DFT results

DFT (r2SCAN) predicts that S on As's site in luzonite Ga3AlAs4 in P-43m (an ordered alloy) has a Q$_{Bader}$(S), q = +1 of -1.15 e.